First-principles data

Crystal  Space group  Functional  Bulk elastic modulus [GPa]
ScCo6In4Ga2  No. 191  DFT-PBEsol  144
stannite-type Cu2CdGeTe4  -  r²SCAN+rVV10  54